Relaxed structures from a DFT study of an adlayer of NO on Al-terminated Ni2Al3(10-11)

They can include metastable forms and reference structures, such as a clean host or a free molecule. Learned potentials proposed many of the starting structures, and made any amorphous part.

A slab (Al60N12Ni30O12), relaxed in rev-vdW-DF2 with the first 50 atoms held:
114
Lattice="11.7163 0 0 -5.5533 10.3166 0 0 0 25" pbc="T T F"
Al 5.361 1.13 6
Al 1.908 3.193 6
Al -1.546 5.256 6
Al 6.716 7.32 6
Al 3.262 9.383 6
Al 2.685 0.572 6.107
Al 8.154 1.882 6.054
Al -0.769 2.635 6.107
Al 4.7 3.946 6.054
Al 7.493 4.698 6.107
Al 1.246 6.009 6.054
Al 4.039 6.762 6.107
Al -2.208 8.072 6.054
Al 0.585 8.825 6.107
Al 6.055 10.136 6.054
Ni 9.837 0.777 7.418
Ni 6.383 2.841 7.418
Ni 2.929 4.904 7.418
Ni -0.524 6.967 7.418
Ni -3.978 9.031 7.418
Ni 7.162 0.221 7.528
Ni 3.708 2.284 7.528
Ni 0.254 4.348 7.528
Ni -3.2 6.411 7.528
Ni 5.063 8.474 7.528
Al 2.598 0.427 8.839
Al -0.856 2.49 8.839
Al 7.407 4.553 8.839
Al 3.953 6.617 8.839
Al 0.499 8.68 8.839
Al 5.391 1.179 8.892
Al 8.184 1.932 8.946
Al 1.937 3.243 8.892
Al 4.73 3.995 8.946
Al -1.517 5.306 8.892
Al 1.276 6.059 8.946
Al 6.746 7.369 8.892
Al -2.178 8.122 8.946
Al 3.292 9.433 8.892
Al 6.085 10.185 8.946
Ni 7.074 0.074 10.257
Ni 3.62 2.138 10.257
Ni 0.166 4.201 10.257
Ni -3.287 6.264 10.257
Ni 4.975 8.328 10.257
Ni 0.945 1.582 10.366
Ni 9.207 3.645 10.366
Ni 5.753 5.708 10.366
Ni 2.299 7.771 10.366
Ni -1.155 9.835 10.366
Al 8.117 1.794 11.649
Al 2.587 0.39 11.691
Al -0.83 2.538 11.691
Al 4.602 3.782 11.724
Al 7.428 4.564 11.695
Al -1.488 5.364 11.746
Al 1.188 5.925 11.664
Al 3.917 6.612 11.675
Al -2.295 7.966 11.706
Al 0.555 8.749 11.72
Al 5.979 9.994 11.715
Al 5.434 1.221 11.786
Al 1.935 3.294 11.837
Al 6.774 7.412 11.847
Al 3.32 9.462 11.816
Ni 0.876 1.347 12.993
Ni 5.574 5.5 12.951
Ni -1.275 9.683 13.025
Ni 9.869 0.966 13.073
Ni 6.532 2.9 13.124
Ni 9.13 3.511 13.101
Ni -0.393 7.109 13.053
Ni 2.207 7.638 13.15
Ni 2.912 4.991 13.234
Ni -3.929 9.103 13.272
Al -1.544 5.355 14.482
Al 4.02 6.669 14.529
Al -0.791 2.657 14.624
Al 7.459 4.664 14.613
Al 1.158 5.973 14.728
Al 3.321 9.516 14.669
Al 2.674 0.471 14.788
N 0.924 1.91 14.837
N 5.974 5.812 14.827
Al 0.831 8.813 14.836
Al 8.29 2.076 14.944
Al 4.487 3.876 14.851
N -0.05 4.348 14.929
N -3.177 6.134 14.886
Al -2.344 8.04 14.904
N 4.736 8.322 14.939
N -0.728 9.864 14.872
N 7.266 0.481 14.97
N 10.105 0.611 14.979
N 3.774 1.996 14.962
Al 1.952 3.451 14.993
N -0.771 7.027 14.953
Al 6.819 7.473 14.965
Al 6.161 9.972 14.958
N 6.143 2.973 15.064
Al 5.503 1.228 15.332
O 1.184 0.782 15.846
O 4.801 5.499 15.757
O 0.439 7.318 15.832
O -1.892 9.563 15.829
O 9.856 1.836 15.901
O 7.37 3.376 15.931
O 1.023 4.636 16.05
O 2.042 9.63 16
O 3.361 3.025 16.078
O -3.446 7.111 16.07
O 5.798 8.54 16.074
N 5.474 1.22 17.358
O 6.343 1.272 18.143

A slab (Al60N12Ni30O12), relaxed in rev-vdW-DF2 with the first 50 atoms held:
114
Lattice="11.7163 0 0 -5.5533 10.3166 0 0 0 25" pbc="T T F"
Al 5.361 1.13 6
Al 1.908 3.193 6
Al -1.546 5.256 6
Al 6.716 7.32 6
Al 3.262 9.383 6
Al 2.685 0.572 6.107
Al 8.154 1.882 6.054
Al -0.769 2.635 6.107
Al 4.7 3.946 6.054
Al 7.493 4.698 6.107
Al 1.246 6.009 6.054
Al 4.039 6.762 6.107
Al -2.208 8.072 6.054
Al 0.585 8.825 6.107
Al 6.055 10.136 6.054
Ni 9.837 0.777 7.418
Ni 6.383 2.841 7.418
Ni 2.929 4.904 7.418
Ni -0.524 6.967 7.418
Ni -3.978 9.031 7.418
Ni 7.162 0.221 7.528
Ni 3.708 2.284 7.528
Ni 0.254 4.348 7.528
Ni -3.2 6.411 7.528
Ni 5.063 8.474 7.528
Al 2.598 0.427 8.839
Al -0.856 2.49 8.839
Al 7.407 4.553 8.839
Al 3.953 6.617 8.839
Al 0.499 8.68 8.839
Al 5.391 1.179 8.892
Al 8.184 1.932 8.946
Al 1.937 3.243 8.892
Al 4.73 3.995 8.946
Al -1.517 5.306 8.892
Al 1.276 6.059 8.946
Al 6.746 7.369 8.892
Al -2.178 8.122 8.946
Al 3.292 9.433 8.892
Al 6.085 10.185 8.946
Ni 7.074 0.074 10.257
Ni 3.62 2.138 10.257
Ni 0.166 4.201 10.257
Ni -3.287 6.264 10.257
Ni 4.975 8.328 10.257
Ni 0.945 1.582 10.366
Ni 9.207 3.645 10.366
Ni 5.753 5.708 10.366
Ni 2.299 7.771 10.366
Ni -1.155 9.835 10.366
Al 8.118 1.792 11.641
Al 2.591 0.396 11.687
Al -0.832 2.54 11.69
Al 4.575 3.807 11.725
Al 7.425 4.57 11.689
Al 1.199 5.919 11.671
Al 3.919 6.634 11.722
Al -2.273 7.96 11.71
Al 0.565 8.746 11.729
Al 5.974 9.992 11.702
Al 5.434 1.235 11.757
Al -1.482 5.358 11.75
Al 6.785 7.414 11.834
Al 3.311 9.458 11.811
Al 1.935 3.301 11.859
Ni 0.86 1.344 12.979
Ni 5.568 5.503 12.953
Ni -1.259 9.695 13.019
Ni 9.871 0.958 13.062
Ni 6.521 2.899 13.103
Ni 9.119 3.496 13.092
Ni -0.357 7.091 13.061
Ni 2.196 7.609 13.182
Ni -3.923 9.114 13.246
Ni 2.89 5.039 13.295
Al -1.53 5.363 14.479
Al -0.815 2.664 14.634
Al 7.475 4.627 14.619
Al 3.309 9.491 14.63
Al 2.632 0.479 14.764
N 7.282 0.454 14.833
Al 5.5 1.23 14.754
N 0.896 1.906 14.817
N 3.721 2.017 14.807
N 6.012 5.776 14.8
N -3.184 6.11 14.834
Al 3.96 6.683 14.766
N 4.835 8.339 14.828
Al 8.283 2.049 14.939
Al 4.481 3.89 14.884
N -0.847 7.058 14.914
Al 6.781 7.469 14.913
Al -2.401 8.071 14.888
Al 0.788 8.742 14.892
N -0.731 9.834 14.885
N 10.089 0.589 14.968
N 6.118 2.965 15.049
Al 1.95 3.427 15.003
N -0.078 4.338 14.99
Al 6.15 9.968 14.955
Al 1.276 5.985 15.104
O 1.164 0.785 15.841
O 4.922 5.449 15.787
O -1.902 9.603 15.805
O 9.839 1.809 15.896
O 7.333 3.317 15.922
O 0.234 7.31 15.907
O 1.996 9.665 15.948
O -3.477 7.088 16.009
O 3.386 2.949 16.053
O 5.816 8.545 16.075
O 0.939 4.489 16.151
N 2.714 6.766 16.242
O 2.673 7.129 17.401

A slab (Al60N12Ni30O12), relaxed in rev-vdW-DF2 with the first 50 atoms held:
114
Lattice="11.7163 0 0 -5.5533 10.3166 0 0 0 25" pbc="T T F"
Al 5.361 1.13 6
Al 1.908 3.193 6
Al -1.546 5.256 6
Al 6.716 7.32 6
Al 3.262 9.383 6
Al 2.685 0.572 6.107
Al 8.154 1.882 6.054
Al -0.769 2.635 6.107
Al 4.7 3.946 6.054
Al 7.493 4.698 6.107
Al 1.246 6.009 6.054
Al 4.039 6.762 6.107
Al -2.208 8.072 6.054
Al 0.585 8.825 6.107
Al 6.055 10.136 6.054
Ni 9.837 0.777 7.418
Ni 6.383 2.841 7.418
Ni 2.929 4.904 7.418
Ni -0.524 6.967 7.418
Ni -3.978 9.031 7.418
Ni 7.162 0.221 7.528
Ni 3.708 2.284 7.528
Ni 0.254 4.348 7.528
Ni -3.2 6.411 7.528
Ni 5.063 8.474 7.528
Al 2.598 0.427 8.839
Al -0.856 2.49 8.839
Al 7.407 4.553 8.839
Al 3.953 6.617 8.839
Al 0.499 8.68 8.839
Al 5.391 1.179 8.892
Al 8.184 1.932 8.946
Al 1.937 3.243 8.892
Al 4.73 3.995 8.946
Al -1.517 5.306 8.892
Al 1.276 6.059 8.946
Al 6.746 7.369 8.892
Al -2.178 8.122 8.946
Al 3.292 9.433 8.892
Al 6.085 10.185 8.946
Ni 7.074 0.074 10.257
Ni 3.62 2.138 10.257
Ni 0.166 4.201 10.257
Ni -3.287 6.264 10.257
Ni 4.975 8.328 10.257
Ni 0.945 1.582 10.366
Ni 9.207 3.645 10.366
Ni 5.753 5.708 10.366
Ni 2.299 7.771 10.366
Ni -1.155 9.835 10.366
Al 8.117 1.794 11.649
Al 2.587 0.39 11.691
Al -0.83 2.538 11.691
Al 4.602 3.782 11.724
Al 7.428 4.564 11.695
Al -1.488 5.364 11.746
Al 1.188 5.925 11.664
Al 3.917 6.612 11.676
Al -2.295 7.966 11.705
Al 0.556 8.749 11.72
Al 5.978 9.993 11.715
Al 5.435 1.221 11.786
Al 1.935 3.294 11.837
Al 6.774 7.413 11.847
Al 3.32 9.462 11.816
Ni 0.875 1.348 12.993
Ni 5.574 5.5 12.951
Ni -1.275 9.683 13.024
Ni 9.868 0.966 13.072
Ni 6.532 2.9 13.125
Ni 9.131 3.511 13.102
Ni -0.392 7.109 13.053
Ni 2.912 4.991 13.234
Ni 2.207 7.638 13.15
Ni -3.929 9.103 13.272
Al -1.543 5.355 14.482
Al 4.02 6.668 14.529
Al -0.79 2.657 14.623
Al 7.459 4.663 14.614
Al 1.158 5.973 14.729
Al 3.321 9.517 14.668
Al 2.674 0.472 14.787
N 0.924 1.91 14.836
N 5.974 5.811 14.827
Al 0.831 8.812 14.837
Al 8.29 2.076 14.945
Al 4.488 3.875 14.85
N -0.05 4.348 14.929
N -3.177 6.134 14.886
Al -2.344 8.04 14.904
N 4.736 8.322 14.939
N -0.728 9.864 14.871
N 7.267 0.481 14.97
N 10.106 0.611 14.979
N 3.774 1.995 14.962
Al 1.953 3.451 14.993
N -0.771 7.027 14.953
Al 6.819 7.473 14.965
Al 6.162 9.972 14.958
N 6.144 2.972 15.065
Al 5.504 1.228 15.332
O 1.184 0.782 15.846
O 4.801 5.499 15.756
O 0.438 7.318 15.833
O -1.892 9.563 15.828
O 9.857 1.837 15.901
O 7.371 3.376 15.933
O 1.023 4.636 16.05
O 2.042 9.629 16
O 3.362 3.025 16.077
O -3.447 7.111 16.07
O 5.797 8.54 16.074
N 5.469 1.215 17.357
O 6.334 1.259 18.147

A slab (Al60N12Ni30O12, net moment 1.4 μB), relaxed in rev-vdW-DF2 with the first 50 atoms held:
114
Lattice="11.7163 0 0 -5.5533 10.3166 0 0 0 25" pbc="T T F"
Al 5.361 1.13 6
Al 1.908 3.193 6
Al -1.546 5.256 6
Al 6.716 7.32 6
Al 3.262 9.383 6
Al 2.685 0.572 6.107
Al 8.154 1.882 6.054
Al -0.769 2.635 6.107
Al 4.7 3.946 6.054
Al 7.493 4.698 6.107
Al 1.246 6.009 6.054
Al 4.039 6.762 6.107
Al -2.208 8.072 6.054
Al 0.585 8.825 6.107
Al 6.055 10.136 6.054
Ni 9.837 0.777 7.418
Ni 6.383 2.841 7.418
Ni 2.929 4.904 7.418
Ni -0.524 6.967 7.418
Ni -3.978 9.031 7.418
Ni 7.162 0.221 7.528
Ni 3.708 2.284 7.528
Ni 0.254 4.348 7.528
Ni -3.2 6.411 7.528
Ni 5.063 8.474 7.528
Al 2.598 0.427 8.839
Al -0.856 2.49 8.839
Al 7.407 4.553 8.839
Al 3.953 6.617 8.839
Al 0.499 8.68 8.839
Al 5.391 1.179 8.892
Al 8.184 1.932 8.946
Al 1.937 3.243 8.892
Al 4.73 3.995 8.946
Al -1.517 5.306 8.892
Al 1.276 6.059 8.946
Al 6.746 7.369 8.892
Al -2.178 8.122 8.946
Al 3.292 9.433 8.892
Al 6.085 10.185 8.946
Ni 7.074 0.074 10.257
Ni 3.62 2.138 10.257
Ni 0.166 4.201 10.257
Ni -3.287 6.264 10.257
Ni 4.975 8.328 10.257
Ni 0.945 1.582 10.366
Ni 9.207 3.645 10.366
Ni 5.753 5.708 10.366
Ni 2.299 7.771 10.366
Ni -1.155 9.835 10.366
Al 8.117 1.795 11.648
Al 2.588 0.391 11.693
Al -0.829 2.538 11.693
Al 4.602 3.781 11.726
Al 7.428 4.561 11.695
Al -1.489 5.364 11.744
Al 1.187 5.926 11.664
Al 3.916 6.611 11.675
Al -2.295 7.969 11.705
Al 0.557 8.751 11.721
Al 5.978 9.995 11.716
Al 5.434 1.221 11.787
Al 1.935 3.294 11.838
Al 6.775 7.414 11.845
Al 3.319 9.462 11.816
Ni 5.575 5.501 12.948
Ni 0.878 1.349 12.995
Ni -0.395 7.111 13.048
Ni -1.273 9.687 13.025
Ni 9.866 0.963 13.072
Ni 6.533 2.898 13.123
Ni 9.131 3.508 13.101
Ni 2.91 4.989 13.234
Ni 2.209 7.639 13.151
Ni -3.93 9.105 13.27
Al -1.544 5.356 14.477
Al 4.019 6.656 14.535
Al -0.795 2.656 14.627
Al 7.463 4.655 14.618
Al 1.153 5.994 14.733
Al 3.332 9.503 14.672
Al 2.681 0.476 14.796
N 0.924 1.913 14.839
Al 4.487 3.851 14.85
N 5.976 5.799 14.823
Al 0.834 8.845 14.83
N -0.051 4.351 14.924
N -3.178 6.131 14.88
N -0.772 7.031 14.947
Al -2.349 8.038 14.901
N 4.744 8.309 14.938
N -0.736 9.883 14.873
N 7.258 0.471 15.009
N 10.108 0.604 14.973
N 3.782 1.988 15.014
Al 8.278 2.065 14.95
Al 1.934 3.468 15.002
Al 6.815 7.466 14.959
Al 6.167 9.969 14.961
N 6.149 2.951 15.06
Al 5.5 1.223 15.448
O 4.805 5.48 15.749
O 1.183 0.785 15.846
O 0.431 7.347 15.821
O -1.9 9.554 15.828
O 9.853 1.825 15.897
O 7.381 3.375 15.935
O 2.067 9.611 16.01
O 3.339 3.042 16.085
O 1.012 4.661 16.054
O -3.449 7.106 16.064
O 5.802 8.535 16.074
N 5.478 1.17 17.417
O 6.292 1.135 18.274

A slab (Al60N13Ni30O13), relaxed in rev-vdW-DF2 with the first 50 atoms held:
116
Lattice="11.7163 0 0 -5.5533 10.3166 0 0 0 25" pbc="T T F"
Al 5.361 1.13 6
Al 1.908 3.193 6
Al -1.546 5.256 6
Al 6.716 7.32 6
Al 3.262 9.383 6
Al 2.685 0.572 6.107
Al 8.154 1.882 6.054
Al -0.769 2.635 6.107
Al 4.7 3.946 6.054
Al 7.493 4.698 6.107
Al 1.246 6.009 6.054
Al 4.039 6.762 6.107
Al -2.208 8.072 6.054
Al 0.585 8.825 6.107
Al 6.055 10.136 6.054
Ni 9.837 0.777 7.418
Ni 6.383 2.841 7.418
Ni 2.929 4.904 7.418
Ni -0.524 6.967 7.418
Ni -3.978 9.031 7.418
Ni 7.162 0.221 7.528
Ni 3.708 2.284 7.528
Ni 0.254 4.348 7.528
Ni -3.2 6.411 7.528
Ni 5.063 8.474 7.528
Al 2.598 0.427 8.839
Al -0.856 2.49 8.839
Al 7.407 4.553 8.839
Al 3.953 6.617 8.839
Al 0.499 8.68 8.839
Al 5.391 1.179 8.892
Al 8.184 1.932 8.946
Al 1.937 3.243 8.892
Al 4.73 3.995 8.946
Al -1.517 5.306 8.892
Al 1.276 6.059 8.946
Al 6.746 7.369 8.892
Al -2.178 8.122 8.946
Al 3.292 9.433 8.892
Al 6.085 10.185 8.946
Ni 7.074 0.074 10.257
Ni 3.62 2.138 10.257
Ni 0.166 4.201 10.257
Ni -3.287 6.264 10.257
Ni 4.975 8.328 10.257
Ni 0.945 1.582 10.366
Ni 9.207 3.645 10.366
Ni 5.753 5.708 10.366
Ni 2.299 7.771 10.366
Ni -1.155 9.835 10.366
Al 8.108 1.792 11.639
Al 2.588 0.396 11.684
Al -0.831 2.531 11.702
Al 4.581 3.802 11.726
Al 7.424 4.557 11.686
Al -1.482 5.357 11.743
Al 1.2 5.926 11.671
Al 3.924 6.635 11.719
Al -2.271 7.959 11.709
Al 0.563 8.749 11.721
Al 5.975 9.998 11.711
Al 5.423 1.23 11.775
Al 6.79 7.416 11.829
Al 3.309 9.463 11.809
Al 1.934 3.303 11.864
Ni 5.58 5.51 12.943
Ni 0.879 1.349 12.996
Ni -1.267 9.698 13.003
Ni 9.846 0.942 13.071
Ni 6.509 2.9 13.104
Ni 9.119 3.475 13.081
Ni -0.345 7.097 13.062
Ni 2.216 7.635 13.186
Ni -3.925 9.117 13.244
Ni 2.886 5.046 13.284
Al -1.501 5.389 14.434
Al 7.536 4.621 14.602
Al -0.846 2.611 14.675
Al 3.396 9.389 14.652
Al 2.653 0.501 14.788
N 0.904 1.922 14.835
Al 4.464 3.803 14.809
N 6.049 5.731 14.783
N -3.151 6.125 14.814
Al 4.012 6.607 14.788
Al 0.812 8.943 14.79
N -0.794 9.94 14.843
Al 8.245 2.015 14.926
N -0.799 7.089 14.925
Al 6.796 7.44 14.911
Al -2.392 8.05 14.864
N 4.9 8.269 14.858
N 10.099 0.547 14.956
N 6.151 2.902 15.013
Al 1.803 3.566 14.989
N -0.165 4.301 14.991
Al 6.189 9.955 14.974
N 7.213 0.462 15.103
N 3.747 1.986 15.116
Al 1.287 6.21 15.136
Al 5.469 1.228 15.511
O 4.973 5.337 15.749
O -1.941 9.563 15.799
O 1.168 0.801 15.855
O 9.8 1.736 15.903
O 7.378 3.342 15.908
O 0.253 7.548 15.876
O 3.236 3.09 16.049
O -3.457 7.075 16.007
O 2.135 9.595 15.983
O 0.845 4.695 16.1
O 5.86 8.53 16.099
N 2.777 6.752 16.274
N 5.343 1.122 17.499
O 2.832 7.03 17.46
O 5.162 1.957 18.303

A slab (Al60N13Ni30O13), relaxed in rev-vdW-DF2 with the first 50 atoms held:
116
Lattice="11.7163 0 0 -5.5533 10.3166 0 0 0 25" pbc="T T F"
Al 5.361 1.13 6
Al 1.908 3.193 6
Al -1.546 5.256 6
Al 6.716 7.32 6
Al 3.262 9.383 6
Al 2.685 0.572 6.107
Al 8.154 1.882 6.054
Al -0.769 2.635 6.107
Al 4.7 3.946 6.054
Al 7.493 4.698 6.107
Al 1.246 6.009 6.054
Al 4.039 6.762 6.107
Al -2.208 8.072 6.054
Al 0.585 8.825 6.107
Al 6.055 10.136 6.054
Ni 9.837 0.777 7.418
Ni 6.383 2.841 7.418
Ni 2.929 4.904 7.418
Ni -0.524 6.967 7.418
Ni -3.978 9.031 7.418
Ni 7.162 0.221 7.528
Ni 3.708 2.284 7.528
Ni 0.254 4.348 7.528
Ni -3.2 6.411 7.528
Ni 5.063 8.474 7.528
Al 2.598 0.427 8.839
Al -0.856 2.49 8.839
Al 7.407 4.553 8.839
Al 3.953 6.617 8.839
Al 0.499 8.68 8.839
Al 5.391 1.179 8.892
Al 8.184 1.932 8.946
Al 1.937 3.243 8.892
Al 4.73 3.995 8.946
Al -1.517 5.306 8.892
Al 1.276 6.059 8.946
Al 6.746 7.369 8.892
Al -2.178 8.122 8.946
Al 3.292 9.433 8.892
Al 6.085 10.185 8.946
Ni 7.074 0.074 10.257
Ni 3.62 2.138 10.257
Ni 0.166 4.201 10.257
Ni -3.287 6.264 10.257
Ni 4.975 8.328 10.257
Ni 0.945 1.582 10.366
Ni 9.207 3.645 10.366
Ni 5.753 5.708 10.366
Ni 2.299 7.771 10.366
Ni -1.155 9.835 10.366
Al 8.108 1.791 11.641
Al 2.591 0.397 11.686
Al -0.831 2.533 11.699
Al 4.579 3.801 11.727
Al 7.422 4.556 11.686
Al -1.483 5.357 11.745
Al 1.197 5.926 11.669
Al 3.924 6.633 11.718
Al -2.272 7.96 11.708
Al 0.564 8.749 11.722
Al 5.976 9.996 11.708
Al 5.423 1.23 11.776
Al 6.789 7.415 11.832
Al 3.311 9.461 11.809
Al 1.933 3.303 11.864
Ni 5.578 5.506 12.944
Ni 0.875 1.348 12.993
Ni -1.266 9.694 13.01
Ni 9.853 0.944 13.067
Ni 6.509 2.901 13.109
Ni 9.119 3.479 13.08
Ni -0.349 7.098 13.062
Ni 2.215 7.629 13.182
Ni -3.923 9.118 13.243
Ni 2.881 5.049 13.284
Al -1.504 5.384 14.44
Al 7.529 4.624 14.603
Al -0.841 2.619 14.668
Al 3.381 9.41 14.652
Al 2.657 0.501 14.783
N 0.904 1.92 14.832
Al 4.466 3.81 14.81
N 6.044 5.737 14.785
N -3.156 6.125 14.814
Al 4.004 6.622 14.781
Al 0.814 8.913 14.798
Al 8.248 2.018 14.914
N -0.807 7.082 14.924
Al 6.792 7.446 14.91
Al -2.394 8.051 14.868
N 4.89 8.282 14.852
N -0.783 9.915 14.855
N 7.226 0.445 15.033
N 10.101 0.554 14.956
N 3.757 1.991 15.042
N 6.151 2.912 15.032
Al 1.828 3.544 14.999
N -0.149 4.306 14.987
Al 6.186 9.958 14.972
Al 1.287 6.173 15.126
Al 5.47 1.223 15.468
O 4.961 5.351 15.747
O -1.939 9.564 15.805
O 1.173 0.799 15.85
O 9.8 1.746 15.896
O 7.381 3.34 15.909
O 0.254 7.511 15.875
O 3.263 3.07 16.046
O -3.462 7.075 16.006
O 2.115 9.607 15.984
O 0.858 4.665 16.109
O 5.853 8.533 16.095
N 2.768 6.76 16.266
O 2.801 7.061 17.446
N 5.466 1.16 17.471
O 6.335 1.029 18.25

A slab (Al60N13Ni30O13), relaxed in rev-vdW-DF2 with the first 50 atoms held:
116
Lattice="11.7163 0 0 -5.5533 10.3166 0 0 0 25" pbc="T T F"
Al 5.361 1.13 6
Al 1.908 3.193 6
Al -1.546 5.256 6
Al 6.716 7.32 6
Al 3.262 9.383 6
Al 2.685 0.572 6.107
Al 8.154 1.882 6.054
Al -0.769 2.635 6.107
Al 4.7 3.946 6.054
Al 7.493 4.698 6.107
Al 1.246 6.009 6.054
Al 4.039 6.762 6.107
Al -2.208 8.072 6.054
Al 0.585 8.825 6.107
Al 6.055 10.136 6.054
Ni 9.837 0.777 7.418
Ni 6.383 2.841 7.418
Ni 2.929 4.904 7.418
Ni -0.524 6.967 7.418
Ni -3.978 9.031 7.418
Ni 7.162 0.221 7.528
Ni 3.708 2.284 7.528
Ni 0.254 4.348 7.528
Ni -3.2 6.411 7.528
Ni 5.063 8.474 7.528
Al 2.598 0.427 8.839
Al -0.856 2.49 8.839
Al 7.407 4.553 8.839
Al 3.953 6.617 8.839
Al 0.499 8.68 8.839
Al 5.391 1.179 8.892
Al 8.184 1.932 8.946
Al 1.937 3.243 8.892
Al 4.73 3.995 8.946
Al -1.517 5.306 8.892
Al 1.276 6.059 8.946
Al 6.746 7.369 8.892
Al -2.178 8.122 8.946
Al 3.292 9.433 8.892
Al 6.085 10.185 8.946
Ni 7.074 0.074 10.257
Ni 3.62 2.138 10.257
Ni 0.166 4.201 10.257
Ni -3.287 6.264 10.257
Ni 4.975 8.328 10.257
Ni 0.945 1.582 10.366
Ni 9.207 3.645 10.366
Ni 5.753 5.708 10.366
Ni 2.299 7.771 10.366
Ni -1.155 9.835 10.366
Al 8.105 1.792 11.64
Al 2.587 0.396 11.683
Al -0.831 2.53 11.703
Al 4.581 3.802 11.727
Al 7.423 4.554 11.686
Al -1.481 5.357 11.743
Al 1.2 5.925 11.671
Al 3.925 6.636 11.72
Al -2.271 7.958 11.708
Al 0.563 8.749 11.719
Al 5.975 9.998 11.712
Al 5.421 1.231 11.775
Al 6.791 7.417 11.829
Al 3.309 9.464 11.807
Al 1.934 3.303 11.865
Ni 5.581 5.51 12.943
Ni 0.881 1.348 12.998
Ni -1.269 9.697 13.003
Ni 9.843 0.941 13.072
Ni 6.506 2.898 13.106
Ni 9.119 3.475 13.08
Ni -0.344 7.098 13.062
Ni 2.217 7.637 13.185
Ni -3.923 9.118 13.245
Ni 2.888 5.047 13.283
Al -1.499 5.391 14.43
Al 7.541 4.619 14.603
Al 3.408 9.378 14.648
Al -0.846 2.607 14.678
Al 2.658 0.507 14.797
N 0.906 1.922 14.836
Al 4.464 3.795 14.819
N 6.053 5.726 14.782
N -3.149 6.126 14.812
Al 4.016 6.601 14.791
Al 0.812 8.955 14.777
N -0.799 9.947 14.839
Al 8.243 2.015 14.925
N -0.796 7.092 14.926
Al 6.8 7.436 14.91
Al -2.39 8.051 14.864
N 4.908 8.261 14.86
N 10.103 0.542 14.954
N 6.152 2.893 15.019
Al 1.799 3.571 14.992
N -0.171 4.299 14.992
Al 6.195 9.953 14.977
N 7.211 0.464 15.118
N 3.75 1.987 15.142
Al 1.288 6.225 15.138
Al 5.461 1.228 15.539
O 4.979 5.332 15.75
O -1.941 9.56 15.803
O 1.168 0.802 15.859
O 9.799 1.728 15.901
O 7.382 3.341 15.908
O 0.254 7.565 15.874
O -3.453 7.073 16.008
O 2.144 9.597 15.974
O 3.227 3.107 16.058
O 0.84 4.707 16.094
O 5.865 8.527 16.101
N 2.78 6.755 16.273
N 5.594 1.113 17.526
O 2.838 7.038 17.459
O 5.729 0.185 18.233

A slab (Al60N13Ni30O13, net moment 3.1 μB), relaxed in rev-vdW-DF2 with the first 50 atoms held:
116
Lattice="11.7163 0 0 -5.5533 10.3166 0 0 0 25" pbc="T T F"
Al 5.361 1.13 6
Al 1.908 3.193 6
Al -1.546 5.256 6
Al 6.716 7.32 6
Al 3.262 9.383 6
Al 2.685 0.572 6.107
Al 8.154 1.882 6.054
Al -0.769 2.635 6.107
Al 4.7 3.946 6.054
Al 7.493 4.698 6.107
Al 1.246 6.009 6.054
Al 4.039 6.762 6.107
Al -2.208 8.072 6.054
Al 0.585 8.825 6.107
Al 6.055 10.136 6.054
Ni 9.837 0.777 7.418
Ni 6.383 2.841 7.418
Ni 2.929 4.904 7.418
Ni -0.524 6.967 7.418
Ni -3.978 9.031 7.418
Ni 7.162 0.221 7.528
Ni 3.708 2.284 7.528
Ni 0.254 4.348 7.528
Ni -3.2 6.411 7.528
Ni 5.063 8.474 7.528
Al 2.598 0.427 8.839
Al -0.856 2.49 8.839
Al 7.407 4.553 8.839
Al 3.953 6.617 8.839
Al 0.499 8.68 8.839
Al 5.391 1.179 8.892
Al 8.184 1.932 8.946
Al 1.937 3.243 8.892
Al 4.73 3.995 8.946
Al -1.517 5.306 8.892
Al 1.276 6.059 8.946
Al 6.746 7.369 8.892
Al -2.178 8.122 8.946
Al 3.292 9.433 8.892
Al 6.085 10.185 8.946
Ni 7.074 0.074 10.257
Ni 3.62 2.138 10.257
Ni 0.166 4.201 10.257
Ni -3.287 6.264 10.257
Ni 4.975 8.328 10.257
Ni 0.945 1.582 10.366
Ni 9.207 3.645 10.366
Ni 5.753 5.708 10.366
Ni 2.299 7.771 10.366
Ni -1.155 9.835 10.366
Al 8.109 1.792 11.639
Al 2.588 0.395 11.687
Al -0.83 2.532 11.704
Al 4.585 3.799 11.727
Al 7.424 4.556 11.69
Al -1.485 5.355 11.744
Al 1.194 5.929 11.667
Al 3.927 6.637 11.714
Al -2.273 7.961 11.71
Al 0.563 8.751 11.723
Al 5.975 9.997 11.711
Al 5.422 1.228 11.78
Al 6.789 7.415 11.832
Al 3.308 9.462 11.81
Al 1.933 3.303 11.864
Ni 5.577 5.509 12.943
Ni 0.879 1.349 12.998
Ni -1.269 9.697 13.011
Ni 9.848 0.941 13.07
Ni 6.512 2.897 13.107
Ni 9.12 3.474 13.084
Ni -0.351 7.097 13.056
Ni 2.217 7.631 13.179
Ni -3.929 9.117 13.247
Ni 2.885 5.051 13.278
Al -1.495 5.389 14.438
Al 7.539 4.617 14.609
Al -0.85 2.611 14.685
Al 3.39 9.386 14.652
Al 2.662 0.501 14.795
N 0.898 1.915 14.837
Al 4.469 3.79 14.805
N 6.051 5.723 14.78
N -3.151 6.124 14.812
Al 3.985 6.593 14.793
Al 0.811 8.959 14.775
Al 8.236 2.009 14.931
N -0.797 7.089 14.918
Al 6.788 7.435 14.905
Al -2.391 8.047 14.871
N 4.87 8.245 14.874
N -0.798 9.945 14.856
N 10.099 0.539 14.95
N 6.152 2.892 15.022
Al 1.804 3.555 14.969
N -0.159 4.301 14.988
Al 6.189 9.95 14.979
N 7.206 0.458 15.099
N 3.751 1.988 15.108
Al 1.337 6.227 15.117
Al 5.463 1.226 15.567
O 4.961 5.34 15.737
O 0.284 7.539 15.848
O -1.946 9.557 15.809
O 1.169 0.796 15.855
O 9.796 1.723 15.902
O 7.38 3.34 15.913
O 3.229 3.103 16.04
O -3.465 7.074 16.005
O 2.135 9.583 15.978
O 0.871 4.716 16.068
O 5.846 8.519 16.096
N 2.787 6.74 16.381
N 5.444 1.077 17.515
O 2.924 6.745 17.589
O 5.255 1.808 18.426
